{"compound": "cubic Zn2Ti3O8", "system": "(210) slab, top layer O, then Zn and TiO3", "method": "DFT (r2SCAN)", "surface energy γ [J/m2]": 1.23}
{"compound": "enargite-type copper selenophosphate", "system": "(110) slab, top layer CuSe, then CuSe and Cu", "method": "DFT (r2SCAN)", "surface energy γ [J/m2]": 0.21}
{"compound": "4H-silicon carbide", "space_group": "No. 186", "system": "(As_{Si}–F_{i}) defect complex", "method": "hybrid DFT (HSE06)", "pair binding energy ((As_{Si}-F_{i})²⁺ from As_{Si}¹⁺ + F_{i}¹⁺, isolated defects minus complex) [eV]": -0.36, "pair binding energy ((As_{Si}-F_{i})⁰ from As_{Si}¹⁺ + F_{i}¹⁻, isolated defects minus complex) [eV]": 0.52}
{"compound": "ytterbium magnesium antimonide (YbMg2Sb2)", "space_group": "No. 164", "system": "(0001) slab, top layer Mg, then Sb", "method": "r2SCAN+rVV10", "vacuum work function [eV]": 2.77}
{"compound": "stannous oxide (SnO)", "space_group": "No. 57", "method": "r2SCAN+rVV10", "monolayer thickness between outermost atomic centers [Å]": 2.65, "bulk layer spacing d [Å]": 5.86, "shortest interlayer contact distance d_min [Å]": 3.90}
{"compound": "Mg-Mn-Al compound Mg3Mn2Al18", "space_group": "No. 227", "system": "(111) slab, top layer 3 Al, then Mg3Mn and, on the other side, top layer Mg, then 3 Al", "method": "DFT (r2SCAN)", "γ_avg [J/m2]": 0.99, "mean direction-averaged surface stress (tensile positive) [N/m]": 2.2}
{"compound": "indium molybdenum oxide (InMoO4)", "space_group": "No. 65", "system": "(010) slab, top layer O, then InMoO2, from the bulk band edges", "method": "hybrid DFT (HSE06)", "ionisation energy [eV]": 6.45}
{"compound": "cobalt aluminum silicide (Co3Al2Si3)", "space_group": "No. 2", "system": "(10-1) slab, top layer CoAl, then Si", "method": "DFT (r2SCAN)", "Co magnetic moment (topmost sites, within atomic spheres) [μB]": 0.02}